Computed values

Ba2UMnO6 (Fm-3m) | SOGGA | net moment: 0.50 μB per atom
NiAs-type IrSn (P63/mmc), Zr substituting for Sn, 4.17% Zr | r2SCAN-L | density of states within about 0.4 eV of the Fermi level: 0.423 states/eV per atom
Na2AuSn3 (P63/mmc), Cd substituting for Na (6-fold site), 1 in 8 | PBEsol | substitution energy: 0.95 eV
Pt2SSe (P-4m2), Sb substituting for S, 1 in 8 | MACE-MPA-0 (machine-learned potential) | substitution energy: 0.84 eV